Simulation summary

formula	space group	method	result
NiAlIrO6	P-31c	r2SCAN+U	μ_Ni 1.61 μ_B; μ_Ir -0.72 μ_B; μ_O -0.08 μ_B
NiMn3Am4O12	P-1	r2SCAN+U	μ_Ni -1.64 μ_B
VSbO2	C2/m	r2SCAN+U	μ_V 1.70 μ_B
Cs2NpF8	I4/mmm	r2SCAN+U	μ_Np 0.96 μ_B